Relaxed structures from a DFT study of interstitial H near the interface of SiO2 on the polar faces of 4H-SiC (model 3)

They can include metastable forms and reference structures, such as a clean host or a free molecule. Learned potentials proposed many of the starting structures, and made any amorphous part.

A periodic cell (C91H9O62Si119, charge -1), relaxed in r2SCAN:
281
Lattice="11.0972 0 0 -0.4268 11.089 0 -0.2774 0.1456 26.3739" pbc="T T T"
C 8.038 0.788 0.645
C 4.13 4.496 0.581
C 3.279 7.484 0.561
C 5.515 9.645 0.649
C 0.043 0.052 0.721
C 5.035 1.525 0.672
C 1.965 2.183 0.725
C 10.135 3.012 0.702
C 7.141 3.764 0.652
C 1.16 5.22 0.717
C 6.319 6.708 0.732
C 9.304 5.966 0.766
C 0.339 8.172 0.764
C 8.516 8.983 0.794
C 2.421 10.409 0.814
Si 3.722 2.751 1.212
Si 2.871 5.739 1.242
Si 9.778 1.263 1.252
Si 6.743 2.026 1.286
Si 0.732 3.497 1.312
Si 8.855 4.242 1.298
Si 5.856 4.981 1.282
Si -0.099 6.455 1.344
Si 8.036 7.203 1.319
Si 5.018 7.94 1.276
Si 2.035 8.657 1.35
Si 7.18 10.184 1.346
Si 4.195 10.884 1.258
Si 10.235 9.445 1.383
Si 1.631 0.543 1.595
C 3.729 2.759 3.138
C 9.736 1.274 3.174
C 6.733 2.019 3.172
C 0.753 3.497 3.202
C 8.861 4.235 3.189
C 5.865 4.979 3.168
C 2.891 5.729 3.151
C -0.091 6.458 3.225
C 8.023 7.215 3.203
C 5.016 7.939 3.171
C 2.046 8.664 3.234
C 7.172 10.161 3.215
C 4.175 10.886 3.171
C 10.183 9.424 3.257
C 1.621 0.541 3.383
Si 6.308 0.296 3.828
Si 8.446 2.507 3.816
Si 5.443 3.254 3.798
Si 2.465 3.999 3.806
Si 10.572 4.734 3.84
Si 7.583 5.474 3.817
Si 4.59 6.213 3.81
Si 6.73 8.43 3.828
Si 3.749 9.166 3.84
Si 3.35 1.045 3.863
Si 0.318 1.791 3.885
Si 1.617 6.942 3.851
Si 9.732 7.694 3.859
Si 0.774 9.884 3.925
Si 8.886 10.65 3.853
C 6.308 0.291 5.718
C 3.337 1.042 5.746
C 8.444 2.51 5.711
C 5.45 3.253 5.694
C 2.47 3.997 5.707
C 10.579 4.737 5.73
C 7.585 5.473 5.709
C 4.594 6.214 5.703
C 1.618 6.948 5.74
C 9.727 7.692 5.746
C 6.729 8.425 5.718
C 3.746 9.17 5.732
C 8.876 10.644 5.741
C 0.328 1.784 5.76
C 0.768 9.898 5.794
Si 6.731 2.019 6.333
Si 8.871 4.241 6.342
Si 5.874 4.981 6.332
Si 1.618 0.55 6.389
Si 9.72 1.282 6.367
Si 3.749 2.771 6.351
Si 0.765 3.511 6.368
Si 2.895 5.718 6.358
Si -0.089 6.462 6.376
Si 8.015 7.198 6.355
Si 5.021 7.933 6.355
Si 2.047 8.666 6.396
Si 10.15 9.411 6.4
Si 7.164 10.145 6.357
Si 4.179 10.89 6.367
C 9.723 1.277 8.237
C 6.729 2.015 8.211
C 3.742 2.769 8.228
C 0.769 3.509 8.25
C 8.879 4.246 8.218
C 5.871 4.981 8.212
C 2.891 5.721 8.242
C 8.021 7.2 8.233
C 5.017 7.931 8.237
C 7.166 10.136 8.239
C 4.17 10.888 8.244
C 1.614 0.55 8.274
C -0.083 6.472 8.259
C 2.041 8.671 8.279
C 10.152 9.416 8.284
Si 7.164 3.751 8.822
Si 10.997 0.055 8.921
Si 8.017 0.778 8.851
Si 5.012 1.533 8.857
Si 2.048 2.279 8.904
Si 10.154 3 8.862
Si 4.161 4.486 8.873
Si 1.188 5.235 8.901
Si 9.307 5.979 8.877
Si 6.315 6.709 8.858
Si 3.314 7.435 8.91
Si 0.334 8.192 8.943
Si 8.452 8.91 8.918
Si 5.453 9.653 8.873
Si 2.464 10.398 8.905
C 8.01 0.766 10.719
C 5.002 1.531 10.737
C 10.154 2.992 10.735
C 7.168 3.752 10.681
C 6.322 6.712 10.726
C -0.108 0.062 10.818
C 2.053 2.284 10.806
C 4.153 4.485 10.76
C 1.182 5.239 10.788
C 9.325 5.983 10.754
C 3.304 7.431 10.815
C 8.461 8.901 10.824
C 5.449 9.646 10.753
C 2.46 10.403 10.793
C 0.34 8.208 10.854
Si 6.73 2.019 11.272
Si 8.888 4.25 11.3
Si 5.881 4.987 11.295
Si 1.608 0.555 11.427
Si 9.678 1.289 11.416
Si 0.748 3.516 11.396
Si 5.03 7.913 11.382
Si 7.164 10.132 11.381
Si 4.176 10.886 11.378
Si 3.767 2.777 11.452
Si 2.874 5.698 11.459
Si -0.085 6.481 11.483
Si 8.037 7.157 11.459
Si 2.049 8.693 11.485
Si 10.152 9.428 11.54
C 6.724 1.999 13.08
C 8.913 4.261 13.117
C 5.86 4.987 13.108
C 1.616 0.591 13.308
C 9.619 1.308 13.339
C 0.719 3.514 13.272
C 5.03 7.885 13.254
C 7.147 10.11 13.252
C 4.195 10.884 13.257
C 3.801 2.782 13.428
C 2.875 5.676 13.412
C -0.05 6.482 13.371
C 8.029 7.107 13.356
C 2.08 8.723 13.415
C 10.162 9.477 13.46
Si 6.33 0.332 13.756
Si 0.248 1.796 13.828
Si 8.294 2.664 13.845
Si 4.637 6.141 13.846
Si 6.757 8.341 13.834
Si 3.366 1.026 13.898
Si 5.658 3.305 13.876
Si 10.528 4.773 13.864
Si 7.547 5.29 13.86
Si 3.851 9.16 13.949
Si 2.396 3.918 14.018
Si 1.641 6.989 14.014
Si 8.797 10.657 13.98
Si 0.792 9.991 14.052
Si 9.727 7.682 14.277
C 7.171 3.739 15.092
O 6.43 0.557 15.375
O 0.113 1.864 15.445
O 3.436 0.854 15.525
O 10.231 4.758 15.499
O 4.845 5.938 15.465
O 6.685 8.265 15.462
O 4.211 9.158 15.587
O 8.45 10.707 15.616
O 2.067 3.644 15.658
O 1.837 7.181 15.652
O 1.028 10.251 15.701
H 7.183 3.736 16.177
Si 7.101 11.108 16.431
Si 1.033 2.655 16.506
Si 5.536 8.758 16.479
Si 2.409 0.173 16.572
Si 10.525 4.88 17.073
Si 4.705 6.052 17.059
Si 1.875 6.752 17.203
O 1.73 1.456 17.328
O 6.287 9.963 17.272
O 7.89 1.214 17.447
O 0.039 3.439 17.515
O 0.585 5.89 17.48
O 3.179 5.858 17.505
O 5.191 7.544 17.497
H 9.918 10.217 17.733
O 5.523 4.875 17.792
O 2.737 10.535 17.796
O 9.332 5.46 18.017
O 1.844 7.855 18.395
H 9.988 10.563 18.387
Si 7.602 1.669 18.942
O 7.043 3.183 19.017
Si 5.731 4.11 19.193
Si 9.646 6.254 19.418
O 10.526 7.633 19.423
Si 2.601 10.526 19.404
O 4.474 3.176 19.619
O 6.536 0.68 19.68
Si 0.929 8.21 19.692
O 9 1.606 19.766
O 1.185 9.82 19.837
O 3.858 9.615 19.901
O 8.198 6.659 20
O 3.085 0.929 20.056
O 5.984 5.22 20.341
O 10.44 5.163 20.344
O 5.912 7.878 20.494
Si 3.861 2.176 20.747
Si 6.791 6.552 20.77
Si 4.799 8.932 21.021
O 1.382 7.608 21.145
Si 6.29 0.6 21.291
Si 9.061 1.688 21.37
O 5.042 1.549 21.668
O 2.93 3.037 21.745
O 5.592 10.159 21.748
O 9.427 3.181 21.823
Si 10.37 4.489 21.804
O 10.138 0.654 21.981
O 7.618 1.228 21.975
O 3.84 8.115 22.026
O 2.814 5.687 22.078
Si 2.489 7.267 22.272
O 0.706 4.135 22.437
O 7.122 6.392 22.355
Si 2.308 4.245 22.61
O 9.659 5.558 22.766
O 8.748 9.635 23.234
Si 8.269 5.997 23.411
Si 9.51 11.055 23.421
O 2.031 7.593 23.833
O -0.117 11.016 24.091
O 2.717 4.184 24.194
O 8.681 7.278 24.291
O 9.041 0.831 24.443
Si 8.068 8.74 24.4
O 7.779 4.912 24.476
O 6.461 8.616 24.499
O 7.154 2.43 24.64
O 5.29 4.13 24.585
O 5.971 11.103 24.641
O 4.091 6.404 24.735
O 3.971 9.111 24.66
Si 3.179 7.73 25.027
Si 3.928 4.822 25.09
Si 7.603 0.991 25.168
Si 6.769 3.877 25.175
Si 5.395 9.674 25.169
Si 0.829 0.389 25.541
O 1.37 1.964 25.677
O 8.549 9.44 25.767
O 1.754 10.545 25.761
H 4.765 1.653 25.947
H 9.891 3.181 25.977
H 0.829 5.36 25.992
H 6.061 6.852 26.011
H 0.06 8.329 26.04
H 9.062 6.126 26.051

A periodic cell (C91H9O62Si119, charge +1), relaxed in HSE06:
281
Lattice="11.0972 0 0 -0.4268 11.089 0 -0.2774 0.1456 26.3739" pbc="T T T"
C 4.109 4.502 0.617
C 3.261 7.492 0.599
C 8.021 0.795 0.683
C 5.017 1.533 0.712
C 10.117 3.02 0.742
C 7.123 3.772 0.688
C 5.496 9.652 0.691
C 0.026 0.062 0.76
C 1.945 2.189 0.758
C 1.141 5.228 0.757
C 9.284 5.975 0.804
C 6.299 6.717 0.773
C 0.321 8.18 0.804
C 8.5 8.987 0.825
C 2.399 10.419 0.842
Si 3.701 2.757 1.246
Si 9.76 1.271 1.285
Si 6.725 2.034 1.318
Si 0.715 3.504 1.348
Si 8.836 4.25 1.331
Si 5.836 4.988 1.313
Si 2.853 5.747 1.275
Si 4.998 7.948 1.311
Si 4.175 10.891 1.291
Si -0.117 6.463 1.378
Si 8.016 7.212 1.357
Si 2.016 8.667 1.383
Si 10.217 9.453 1.417
Si 7.164 10.189 1.376
Si 1.614 0.552 1.631
C 9.718 1.282 3.209
C 6.716 2.028 3.208
C 3.71 2.768 3.174
C 0.735 3.505 3.24
C 8.843 4.243 3.225
C 5.847 4.986 3.203
C 2.873 5.737 3.186
C 8.004 7.222 3.241
C 4.997 7.947 3.207
C 7.154 10.169 3.248
C 4.157 10.894 3.206
C -0.109 6.466 3.261
C 2.028 8.673 3.269
C 10.165 9.432 3.293
C 1.603 0.55 3.422
Si 6.289 0.304 3.85
Si 8.428 2.515 3.84
Si 5.425 3.262 3.822
Si 2.447 4.008 3.832
Si 7.564 5.481 3.841
Si 4.572 6.221 3.835
Si 3.334 1.055 3.889
Si 0.299 1.8 3.91
Si 10.553 4.742 3.864
Si 1.599 6.95 3.874
Si 9.714 7.702 3.883
Si 6.711 8.438 3.852
Si 3.731 9.175 3.864
Si 0.756 9.892 3.949
Si 8.868 10.659 3.876
C 6.291 0.3 5.745
C 8.426 2.517 5.74
C 5.432 3.261 5.724
C 2.452 4.006 5.737
C 7.567 5.481 5.739
C 4.576 6.222 5.733
C 6.711 8.434 5.747
C 3.319 1.052 5.777
C 0.31 1.794 5.792
C 10.562 4.745 5.76
C 1.601 6.956 5.768
C 9.71 7.701 5.775
C 3.73 9.179 5.761
C 0.751 9.907 5.824
C 8.858 10.653 5.769
Si 6.713 2.028 6.348
Si 5.855 4.989 6.347
Si 1.601 0.56 6.402
Si 9.702 1.29 6.382
Si 3.731 2.78 6.368
Si 0.748 3.52 6.384
Si 8.853 4.249 6.355
Si 2.877 5.726 6.373
Si -0.105 6.47 6.386
Si 7.997 7.205 6.364
Si 5.004 7.942 6.369
Si 2.032 8.675 6.407
Si 10.133 9.421 6.409
Si 7.146 10.154 6.368
Si 4.162 10.9 6.381
C 6.711 2.024 8.234
C 8.862 4.253 8.24
C 5.852 4.991 8.238
C 1.596 0.56 8.301
C 9.707 1.286 8.261
C 3.724 2.779 8.254
C 0.752 3.519 8.278
C 2.872 5.729 8.268
C -0.099 6.479 8.281
C 8.004 7.208 8.251
C 5.001 7.939 8.261
C 2.027 8.68 8.301
C 10.135 9.425 8.304
C 7.147 10.146 8.259
C 4.154 10.898 8.266
Si 7.146 3.759 8.829
Si 10.979 0.065 8.922
Si 7.999 0.788 8.857
Si 4.994 1.543 8.866
Si 2.031 2.289 8.914
Si 10.137 3.009 8.87
Si 4.142 4.496 8.884
Si 1.171 5.244 8.91
Si 9.29 5.985 8.874
Si 6.299 6.717 8.861
Si 3.299 7.442 8.914
Si 0.32 8.2 8.935
Si 8.432 8.92 8.911
Si 5.436 9.663 8.878
Si 2.45 10.408 8.907
C 7.994 0.776 10.733
C 7.15 3.762 10.694
C 6.307 6.722 10.742
C 10.972 0.073 10.841
C 4.983 1.543 10.754
C 2.034 2.296 10.832
C 10.138 2.999 10.754
C 4.131 4.498 10.783
C 1.166 5.247 10.817
C 9.308 5.99 10.763
C 3.291 7.436 10.83
C 8.442 8.909 10.829
C 5.433 9.657 10.767
C 2.447 10.412 10.808
C 0.326 8.215 10.861
Si 6.712 2.03 11.271
Si 8.868 4.254 11.298
Si 5.864 4.992 11.295
Si 1.598 0.566 11.415
Si 9.655 1.303 11.421
Si 0.725 3.522 11.408
Si 8.011 7.163 11.426
Si 5.016 7.925 11.38
Si 7.144 10.147 11.376
Si 4.166 10.9 11.379
Si 3.752 2.789 11.459
Si 2.86 5.711 11.473
Si -0.099 6.483 11.453
Si 2.044 8.698 11.461
Si 10.133 9.442 11.483
C 6.706 2.009 13.083
C 8.895 4.267 13.121
C 5.844 4.999 13.111
C 1.602 0.598 13.325
C 0.696 3.527 13.299
C 5.02 7.892 13.256
C 7.133 10.12 13.253
C 4.185 10.896 13.271
C 9.602 1.317 13.357
C 3.783 2.799 13.446
C -0.075 6.499 13.38
C 8.015 7.117 13.356
C 2.08 8.73 13.415
C 2.851 5.696 13.456
C 10.139 9.469 13.465
Si 6.324 0.348 13.764
Si 0.227 1.807 13.838
Si 8.268 2.672 13.849
Si 6.732 8.364 13.832
Si 3.365 1.042 13.891
Si 5.643 3.316 13.877
Si 10.494 4.771 13.881
Si 7.523 5.274 13.868
Si 4.63 6.151 13.859
Si 0.791 9.987 13.918
Si 2.377 3.93 14.037
Si 1.627 7.01 14.033
Si 9.696 7.685 14.001
Si 3.863 9.174 13.951
Si 8.76 10.68 13.991
C 7.152 3.744 15.092
O 6.449 0.567 15.38
O 3.415 0.867 15.528
O 0.157 1.798 15.461
O 10.186 4.845 15.511
O 4.871 5.951 15.466
H 9.69 7.679 15.486
O 6.695 8.268 15.456
O 4.211 9.15 15.59
O 8.454 10.681 15.626
O 2.033 3.658 15.673
O 1.686 7.317 15.69
O 1.083 10.197 15.777
H 7.153 3.738 16.176
H 1.152 9.31 16.177
Si 7.105 11.109 16.448
Si 1 2.678 16.513
Si 5.544 8.751 16.482
Si 2.496 0.29 16.681
Si 10.484 4.889 17.097
Si 4.716 6.056 17.06
Si 1.841 6.76 17.221
O 6.285 9.959 17.264
O 1.734 1.519 17.375
O 3.167 5.906 17.435
O 7.914 1.193 17.466
O -0.05 3.419 17.483
O 0.603 5.833 17.479
O 5.209 7.542 17.495
O 5.48 4.862 17.799
O 2.741 10.558 17.852
O 9.323 5.52 18.028
O 1.778 7.886 18.376
Si 7.605 1.664 18.961
O 7.032 3.174 18.978
Si 5.726 4.097 19.202
O 10.512 7.65 19.433
Si 9.619 6.277 19.463
Si 2.59 10.538 19.486
O 4.472 3.167 19.632
O 6.529 0.686 19.687
Si 0.907 8.222 19.729
O 8.998 1.603 19.779
O 1.157 9.835 19.833
O 3.831 9.611 19.942
O 8.172 6.696 20.011
O 3.063 0.948 20.086
O 5.997 5.212 20.331
O 10.409 5.179 20.364
O 5.873 7.86 20.519
Si 3.856 2.193 20.783
Si 6.774 6.549 20.796
Si 4.79 8.931 21.062
O 1.391 7.628 21.156
Si 6.288 0.605 21.301
Si 9.062 1.681 21.389
O 5.032 1.539 21.677
O 5.598 10.162 21.746
O 2.934 3.064 21.765
O 9.44 3.174 21.818
Si 10.36 4.491 21.828
O 10.116 0.639 22.011
O 7.606 1.248 21.974
O 2.797 5.707 22.102
O 3.822 8.138 22.066
Si 2.48 7.281 22.314
O 0.704 4.151 22.436
O 7.11 6.369 22.367
Si 2.301 4.264 22.638
O 9.637 5.546 22.787
O 8.751 9.63 23.282
Si 8.25 5.987 23.439
Si 9.493 11.058 23.463
O 2.017 7.609 23.864
O -0.135 11.048 24.131
O 2.705 4.195 24.216
O 8.653 7.272 24.307
Si 8.058 8.738 24.44
O 9.008 0.829 24.471
O 7.761 4.905 24.502
O 6.452 8.63 24.54
O 5.271 4.143 24.625
O 7.124 2.431 24.68
O 3.959 9.113 24.702
O 5.947 11.108 24.686
O 4.062 6.409 24.773
Si 3.909 4.828 25.124
Si 3.162 7.738 25.066
Si 7.578 0.996 25.205
Si 6.748 3.881 25.21
Si 5.381 9.678 25.211
Si 0.813 0.406 25.582
O 1.355 1.975 25.733
O 8.54 9.417 25.815
O 1.733 10.562 25.81
H 4.747 1.66 25.988
H 9.874 3.189 26.019
H 0.809 5.365 26.033
H 9.038 6.139 26.089
H 6.04 6.864 26.052
H 0.042 8.337 26.081

A periodic cell (C91H9O62Si119, net moment 1 μB), relaxed in HSE06:
281
Lattice="11.0972 0 0 -0.4268 11.089 0 -0.2774 0.1456 26.3739" pbc="T T T"
C 4.123 4.492 0.596
C 3.279 7.482 0.577
C 0.042 0.052 0.74
C 8.037 0.787 0.664
C 5.033 1.524 0.692
C 1.961 2.18 0.738
C 10.134 3.011 0.722
C 7.138 3.763 0.668
C 1.158 5.219 0.737
C 5.513 9.643 0.671
C 9.3 5.966 0.783
C 6.316 6.708 0.753
C 0.338 8.171 0.783
C 8.517 8.978 0.805
C 2.416 10.41 0.821
Si 3.717 2.748 1.228
Si 9.776 1.262 1.268
Si 6.741 2.025 1.3
Si 0.731 3.495 1.33
Si 8.852 4.241 1.312
Si 5.851 4.979 1.293
Si 2.869 5.738 1.255
Si 8.033 7.203 1.338
Si 5.015 7.939 1.292
Si 4.191 10.882 1.272
Si -0.101 6.454 1.359
Si 2.034 8.657 1.362
Si 10.234 9.444 1.398
Si 7.181 10.18 1.357
Si 1.63 0.542 1.612
C 9.735 1.273 3.189
C 6.732 2.019 3.187
C 3.727 2.758 3.153
C 0.752 3.496 3.219
C 8.859 4.234 3.204
C 5.863 4.977 3.182
C 2.89 5.728 3.165
C -0.093 6.457 3.24
C 8.021 7.214 3.22
C 5.014 7.939 3.186
C 2.045 8.664 3.248
C 7.172 10.16 3.228
C 4.173 10.885 3.185
C 10.182 9.424 3.273
C 1.62 0.54 3.401
Si 6.306 0.295 3.833
Si 8.444 2.506 3.823
Si 5.441 3.253 3.805
Si 2.464 3.999 3.814
Si 10.57 4.734 3.847
Si 7.581 5.472 3.823
Si 4.588 6.213 3.817
Si 6.728 8.429 3.835
Si 3.748 9.166 3.847
Si 3.35 1.045 3.872
Si 0.316 1.79 3.893
Si 1.616 6.941 3.857
Si 9.731 7.694 3.866
Si 0.774 9.883 3.932
Si 8.885 10.65 3.859
C 6.308 0.291 5.724
C 8.444 2.509 5.719
C 5.449 3.253 5.702
C 2.469 3.998 5.716
C 10.579 4.737 5.738
C 7.584 5.472 5.717
C 4.593 6.214 5.712
C 1.618 6.948 5.747
C 6.727 8.425 5.726
C 3.746 9.17 5.74
C 8.876 10.644 5.749
C 3.337 1.042 5.756
C 0.327 1.785 5.77
C 9.726 7.692 5.754
C 0.768 9.898 5.803
Si 6.73 2.019 6.332
Si 8.87 4.24 6.339
Si 5.872 4.98 6.33
Si 8.014 7.197 6.35
Si 1.618 0.55 6.387
Si 9.72 1.282 6.366
Si 3.748 2.771 6.351
Si 0.765 3.511 6.367
Si 2.895 5.718 6.357
Si -0.088 6.462 6.371
Si 5.02 7.933 6.353
Si 2.048 8.666 6.394
Si 10.15 9.412 6.396
Si 7.163 10.145 6.353
Si 4.179 10.891 6.366
C 9.724 1.277 8.239
C 6.728 2.015 8.212
C 3.741 2.769 8.231
C 8.88 4.245 8.219
C 5.87 4.982 8.215
C 2.891 5.721 8.246
C 8.021 7.2 8.232
C 5.017 7.93 8.24
C 7.165 10.136 8.239
C 4.17 10.888 8.246
C 1.613 0.551 8.279
C 0.77 3.51 8.254
C -0.082 6.473 8.26
C 2.043 8.672 8.281
C 10.153 9.417 8.285
Si 8.016 0.778 8.841
Si 7.164 3.75 8.813
Si 6.315 6.709 8.845
Si 10.997 0.055 8.911
Si 5.011 1.533 8.851
Si 2.049 2.28 8.9
Si 10.155 3 8.854
Si 4.16 4.486 8.867
Si 1.189 5.236 8.892
Si 9.307 5.976 8.86
Si 3.314 7.435 8.903
Si 0.337 8.193 8.927
Si 8.451 8.912 8.901
Si 5.452 9.654 8.864
Si 2.465 10.399 8.898
C 8.01 0.766 10.711
C 5 1.533 10.732
C 10.156 2.99 10.731
C 7.169 3.753 10.674
C 9.326 5.982 10.743
C 6.323 6.713 10.719
C 5.449 9.647 10.747
C -0.107 0.065 10.818
C 2.052 2.287 10.806
C 4.151 4.487 10.758
C 1.185 5.239 10.787
C 3.305 7.431 10.811
C 0.344 8.209 10.846
C 8.462 8.902 10.813
C 2.462 10.405 10.79
Si 6.729 2.019 11.255
Si 8.888 4.245 11.284
Si 5.881 4.984 11.278
Si 1.613 0.559 11.416
Si 9.673 1.292 11.403
Si 3.768 2.777 11.446
Si 0.746 3.516 11.387
Si -0.078 6.477 11.438
Si 8.03 7.155 11.41
Si 5.031 7.916 11.366
Si 7.161 10.136 11.363
Si 4.179 10.89 11.368
Si 2.879 5.701 11.453
Si 2.057 8.696 11.472
Si 10.156 9.436 11.492
C 6.723 1.998 13.062
C 8.916 4.258 13.104
C 5.863 4.989 13.091
C 5.036 7.882 13.239
C 7.148 10.111 13.236
C 1.614 0.594 13.298
C 9.617 1.306 13.328
C 0.716 3.523 13.267
C 8.027 7.103 13.335
C 4.199 10.885 13.25
C 3.804 2.785 13.424
C 2.873 5.68 13.411
C -0.046 6.486 13.355
C 2.09 8.727 13.407
C 10.164 9.474 13.454
Si 6.332 0.336 13.745
Si 0.246 1.801 13.815
Si 8.289 2.659 13.827
Si 7.542 5.263 13.848
Si 4.642 6.14 13.836
Si 6.748 8.353 13.815
Si 3.369 1.027 13.894
Si 5.657 3.303 13.856
Si 10.521 4.764 13.864
Si 3.866 9.163 13.938
Si 2.397 3.917 14.013
Si 1.661 7.001 14.014
Si 9.723 7.686 13.96
Si 0.818 10 14.045
Si 8.782 10.668 13.971
C 7.169 3.731 15.069
O 6.457 0.56 15.359
O 0.099 1.875 15.426
O 4.865 5.934 15.446
O 6.72 8.251 15.439
O 3.43 0.844 15.515
O 10.214 4.844 15.494
O 2.057 3.642 15.643
O 4.244 9.141 15.567
O 8.461 10.687 15.602
O 1.782 7.205 15.65
O 1.021 10.254 15.689
H 7.172 3.725 16.154
Si 7.114 11.105 16.424
Si 1.022 2.657 16.488
Si 5.565 8.74 16.46
Si 2.403 0.177 16.571
Si 4.721 6.043 17.041
Si 10.524 4.894 17.078
Si 1.874 6.765 17.205
O 6.309 9.948 17.244
O 1.714 1.461 17.305
O 7.908 1.2 17.439
O 0.015 3.44 17.48
O 0.6 5.882 17.474
O 3.187 5.882 17.46
O 5.229 7.526 17.471
O 5.512 4.854 17.77
H 9.899 10.259 17.763
O 2.719 10.541 17.794
O 9.342 5.497 18.011
O 1.84 7.853 18.4
H 9.962 10.536 18.451
Si 7.612 1.661 18.936
O 7.048 3.172 18.98
Si 5.739 4.098 19.177
Si 9.642 6.272 19.431
O 10.534 7.641 19.421
Si 2.598 10.533 19.408
O 4.484 3.174 19.611
O 6.542 0.68 19.665
Si 0.934 8.214 19.706
O 9.005 1.594 19.759
O 1.186 9.822 19.835
O 3.855 9.622 19.893
O 3.08 0.94 20.043
O 8.192 6.693 19.984
O 6.007 5.218 20.306
O 10.417 5.174 20.351
O 5.893 7.867 20.494
Si 3.862 2.181 20.741
Si 6.791 6.553 20.761
Si 4.794 8.936 21.016
O 1.385 7.615 21.153
Si 6.293 0.601 21.275
Si 9.068 1.673 21.365
O 5.04 1.541 21.649
O 2.941 3.052 21.735
O 5.6 10.16 21.725
O 9.454 3.162 21.802
Si 10.372 4.481 21.806
O 10.126 0.633 21.989
O 7.614 1.238 21.956
O 3.83 8.137 22.025
O 2.819 5.7 22.083
O 7.129 6.372 22.337
Si 2.493 7.276 22.283
O 0.717 4.146 22.418
Si 2.316 4.255 22.606
O 9.648 5.523 22.783
O 8.77 9.622 23.262
Si 8.259 5.983 23.413
Si 9.51 11.052 23.439
O 2.042 7.596 23.844
O -0.119 11.043 24.109
O 2.718 4.186 24.189
O 8.671 7.265 24.284
Si 8.077 8.73 24.419
O 9.026 0.815 24.454
O 7.751 4.915 24.484
O 6.472 8.627 24.523
O 5.278 4.112 24.609
O 7.156 2.429 24.661
O 3.98 9.101 24.682
O 5.961 11.105 24.669
O 4.088 6.395 24.756
Si 3.185 7.724 25.041
Si 3.921 4.813 25.101
Si 7.597 0.989 25.186
Si 6.76 3.872 25.19
Si 5.398 9.672 25.191
Si 0.829 0.398 25.561
O 1.37 1.967 25.712
O 8.562 9.406 25.795
O 1.75 10.556 25.788
H 4.763 1.652 25.968
H 9.891 3.179 25.999
H 0.826 5.356 26.013
H 6.058 6.855 26.032
H 9.053 6.131 26.068
H 0.059 8.328 26.06
